Computed values

Within HSEsol, ordered Ag₃In₀.₅Al₀.₅ (R3̄) is found to have a density of states within about 0.2 eV of the Fermi level of 0.208 states/eV per atom.
TaSnPtS₆ (Cm) was studied in rVV10, where its formation energy equals -0.65 eV per atom.